With r2SCAN-D4//ωB97X-D3(BJ), we obtain for the pre-reaction complex of the gas-phase oxidative addition Mo(C₆H₆)(CO)₂ + Si₂H₆ → Mo(C₆H₆)(SiH₃)₂(CO)₂ (singlet) (remark: not checked against measurements) an enthalpy at 298 K relative to the separated reactants of -138.8 kJ/mol.

Calculations on the product complex of the gas-phase ligand exchange Al(CH3CH(CH3)O)(CH3)2 + GeH4 → AlH(CH3)2 + GeH3OCH(CH3)2 (singlet) with r2SCAN-D4//ωB97X-D3(BJ) (remark: not checked against measurements) yield an enthalpy at 298 K relative to the separated reactants of 22.7 kJ/mol.

With PBE0-D3(BJ)//ωB97X-D3(BJ), we obtain for the product complex of the gas-phase ligand exchange YCp3 + AlCl3 → YCp2Cl + AlCpCl2 (singlet) (remark: not checked against measurements) an enthalpy at 298 K relative to the separated reactants of -145.2 kJ/mol.

Calculations on a reaction intermediate of Pt(CH₃)₂ + PH₃ → PtH(CH₃)₂(PH₂) (oxidative addition, gas phase) (singlet, with both the old and the new bonds) with PBE0-D3(BJ)//ωB97X-D3(BJ) (remark: not checked against measurements; strong spin-orbit coupling is left out) yield an enthalpy at 298 K relative to the separated reactants of -84.1 kJ/mol.

With PW6B95-D3(BJ)//ωB97X-D3(BJ), we obtain for the reactant complex of the gas-phase oxidative addition NiCl2 + SiH2Cl2 → NiH(SiHCl2)Cl2 (triplet) (remark: not checked against measurements) an enthalpy at 298 K relative to the separated reactants of -39.9 kJ/mol.

With PW6B95-D3(BJ)//ωB97X-D3(BJ), we obtain for the pre-reactive complex for the silylation reaction NiCl₂ + SiH₂Cl₂ → Ni(SiHCl₂)Cl + HCl in the gas phase (triplet) (remark: not checked against measurements) an enthalpy at 298 K relative to the separated reactants of -39.8 kJ/mol.

With r2SCAN-D4//ωB97X-D3(BJ), we obtain for the encounter complex for gas-phase conversion of HfI₄ and In(CH₃)₃ into Hf(CH₃)I₃ and In(CH₃)₂I by ligand exchange (singlet) (remark: not checked against measurements) an enthalpy at 298 K relative to the separated reactants of -23.2 kJ/mol.

Calculations on the product complex of the gas-phase protolysis Ni(Me-amd)2 + HI → Ni(Me-amd)I + HMe-amd (singlet; HMe-amd: N,N'-dimethylacetamidine, Me-amd: N,N'-dimethylacetamidinate) with r2SCAN-D4//ωB97X-D3(BJ) (remark: not checked against measurements) yield an enthalpy at 298 K relative to the separated reactants of -164.6 kJ/mol.

With PBE0-D3(BJ)//ωB97X-D3(BJ), we obtain for the encounter complex for gas-phase conversion of SiHCl(CH₃)₂ and Al(CH₃)₃ into SiH(CH₃)₃ and Al(CH₃)₂Cl by ligand exchange (singlet) (remark: not checked against measurements) an enthalpy at 298 K relative to the separated reactants of -34.6 kJ/mol.

Calculations on the exit-channel complex of the gas-phase WH₂(O)F₂ + AlH₃ → WH₃(O)F + AlH₂F ligand exchange (singlet) with r2SCAN-D4//ωB97X-D3(BJ) (ωB97X-V for some structures) (remark: not checked against measurements) yield an enthalpy at 298 K relative to the separated reactants of -235.3 kJ/mol.

With PW6B95-D3(BJ)//ωB97X-D3(BJ), we obtain for the reactant complex of the gas-phase ligand exchange NiCp(NO) + AlH3 → NiH(NO) + AlH2Cp (singlet) (remark: not checked against measurements; spin-contaminated) an enthalpy at 298 K relative to the separated reactants of -29.3 kJ/mol.

Calculations on an intermediate of the gas-phase reaction Ru(C2H5)Cp(CO)2 + C6H5OH → Ru(OC6H5)Cp(CO)2 + C2H6 (singlet, whose only reacting bonds are the old Ru-C and the new H-C, off the path; second reactant: a molecular model of a phenolic hydroxyl; surface modeled: an oxidised carbon mask, or a resist) with r2SCAN-D4//ωB97X-D3(BJ) (remark: not checked against measurements) yield an enthalpy at 298 K relative to the separated reactants of 152.4 kJ/mol.

Calculations on the reactant complex of the gas-phase protolysis Cu(dmap)2 + H2O2 → Cu(dmap)(OOH) + Hdmap (doublet; Hdmap: 1-dimethylamino-2-propanol, dmap: 1-dimethylamino-2-propoxide) with PBE0-D3(BJ)//ωB97X-D3(BJ) (remark: not checked against measurements) yield an enthalpy at 298 K relative to the separated reactants of -62.0 kJ/mol.

With PW6B95-D3(BJ)//ωB97X-D3(BJ), we obtain for the pre-reaction complex of the gas-phase insertion AlH(CH₃)₂ + GeH₂ → AlH(GeH₂CH₃)(CH₃) (singlet) (remark: not checked against measurements) an enthalpy at 298 K relative to the separated reactants of -174.1 kJ/mol.

With ωB97M-V//ωB97X-D3(BJ), we obtain for the product complex of the gas-phase protolysis MoO2(acac)2 + HCl → MoO2(acac)Cl + Hacac (singlet; Hacac: acetylacetone (enol), acac: acetylacetonate) (remark: not checked against measurements) an enthalpy at 298 K relative to the separated reactants of -46.0 kJ/mol.

Calculations on the reactant complex of the gas-phase ligand exchange Ru(C2H5)Cp(CO)2 + Al(CH3)3 → Ru(C2H5)(CH3)(CO)2 + Al(CH3)2Cp (singlet) with r2SCAN-D4//ωB97X-D3(BJ) (remark: not checked against measurements) yield an enthalpy at 298 K relative to the separated reactants of -27.4 kJ/mol.

With ωB97M-V//ωB97X-D3(BJ), we obtain for the product complex of the gas-phase ligand exchange Hf(N(CH3)2)4 + AlCl3 → Hf(N(CH3)2)3Cl + Al(N(CH3)2)Cl2 (singlet) (remark: not checked against measurements) an enthalpy at 298 K relative to the separated reactants of -270.9 kJ/mol.

Calculations on an intermediate of the gas-phase ligand exchange Sc(MeCp)3 + AlCl3 → Sc(MeCp)2Cl + Al(MeCp)Cl2 (singlet, with both the old and the new bonds) with r2SCAN-D4//ωB97X-D3(BJ) (remark: not checked against measurements) yield an enthalpy at 298 K relative to the separated reactants of -159.4 kJ/mol.

Calculations on the product complex of the gas-phase ligand exchange TiCpCl3 + AlH3 → TiHCl3 + AlH2Cp (singlet) with PW6B95-D3(BJ)//ωB97X-D3(BJ) (remark: not checked against measurements) yield an enthalpy at 298 K relative to the separated reactants of -3.9 kJ/mol.

Calculations on the encounter complex for gas-phase conversion of WHBr₄ and AlH₃ into WH₂Br₃ and AlH₂Br by ligand exchange (doublet) with PBE0-D3(BJ)//ωB97X-D3(BJ) (remark: not checked against measurements; strong spin-orbit coupling is left out) yield an enthalpy at 298 K relative to the separated reactants of -117.4 kJ/mol.

With PBE0-D3(BJ)//ωB97X-D3(BJ), we obtain for the product complex of the gas-phase ligand exchange Co(tmeda)Cl2 + AlI3 → Co(tmeda)ClI + AlClI2 (quartet; tmeda: tetramethylethylenediamine) (remark: not checked against measurements) an enthalpy at 298 K relative to the separated reactants of -155.2 kJ/mol.

With ωB97M-V//ωB97X-D3(BJ), we obtain for the exit-channel complex of the gas-phase SnHCl + AlH₃ → SnH₂ + AlH₂Cl ligand exchange (singlet) (remark: not checked against measurements) an enthalpy at 298 K relative to the separated reactants of -168.5 kJ/mol.

With r2SCAN-D4//ωB97X-D3(BJ), we obtain for an intermediate in the gas-phase formation of WH₂(O)₂ and BH₂Cl from WH(O)₂Cl and BH₃ via ligand exchange (singlet, with both the old and the new bonds) (remark: not checked against measurements) an enthalpy at 298 K relative to the separated reactants of -81.5 kJ/mol.

Calculations on the pre-reaction complex of the gas-phase protolysis RhCl₃ + CH₃C(O)OH → Rh(CH₃C(O)O)Cl₂ + HCl (singlet) with PW6B95-D3(BJ)//ωB97X-D3(BJ) (remark: not checked against measurements; a ground state's spin is unsure) yield an enthalpy at 298 K relative to the separated reactants of -114.1 kJ/mol.

Calculations on the reactant complex of the gas-phase abstraction Cu(Me-amd) + O → Cu(CH3NC(CH3)NCH2) + OH (triplet; Me-amd: N,N'-dimethylacetamidinate) with PBE0-D3(BJ)//ωB97X-D3(BJ) (remark: not checked against measurements) yield an enthalpy at 298 K relative to the separated reactants of -266.2 kJ/mol.

With ωB97M-V//ωB97X-D3(BJ), we obtain for the product complex of the gas-phase abstraction MoH2(EtCp)2 + OH → MoH2(cyclo[C(CHCH3)CHCHCHCH])(EtCp) + H2O (doublet) (remark: not checked against measurements) an enthalpy at 298 K relative to the separated reactants of -137.0 kJ/mol.

With PW6B95-D3(BJ)//ωB97X-D3(BJ), we obtain for the reactant complex of the gas-phase protolysis Ga(CH3)3 + (CH3)2NNH2 → Ga(CH3N(CH3)NH)(CH3)2 + CH4 (singlet) (remark: not checked against measurements) an enthalpy at 298 K relative to the separated reactants of -77.4 kJ/mol.

Calculations on the exit-channel complex of the gas-phase RhCl₃ + GeH₄ → RhHCl₂ + GeH₃Cl ligand exchange (singlet) with r2SCAN-D4//ωB97X-D3(BJ) (remark: not checked against measurements; a ground state's spin is unsure) yield an enthalpy at 298 K relative to the separated reactants of -187.5 kJ/mol.

With r2SCAN-D4//ωB97X-D3(BJ), we obtain for the initial complex formed between WO₂(OH)Cl and H₂O in the gas phase before protolytic cleavage to WO₂(OH)₂ and HCl (singlet) (remark: not checked against measurements) an enthalpy at 298 K relative to the separated reactants of -43.4 kJ/mol.

Calculations on the reactant complex of the gas-phase reaction Hf(N(CH3)2)3Cp + cyclo[NHSiH2NHSiH2] → Hf(NHSiH2NHSiH2(cyclo[CHCHCHCHCH]))(N(CH3)2)3 (singlet; second reactant: a molecular model of a silazane ring of two Si; surface modeled: silicon nitride) with r2SCAN-D4//ωB97X-D3(BJ) (remark: not checked against measurements; a structure keeps a stray imaginary mode) yield an enthalpy at 298 K relative to the separated reactants of -39.4 kJ/mol.

Calculations on the reactant complex of the gas-phase protolysis WH2Cp2 + HBr → WHCp2Br + H2 (singlet) with PW6B95-D3(BJ)//ωB97X-D3(BJ) (remark: not checked against measurements) yield an enthalpy at 298 K relative to the separated reactants of -35.0 kJ/mol.

With PW6B95-D3(BJ)//ωB97X-D3(BJ), we obtain for an intermediate of the gas-phase protolysis Ti(CH3)2Cp2 + HI → Ti(CH3)Cp2I + CH4 (singlet, whose only reacting bonds are the old Ti-C and the new H-C) (remark: not checked against measurements) an enthalpy at 298 K relative to the separated reactants of -54.7 kJ/mol.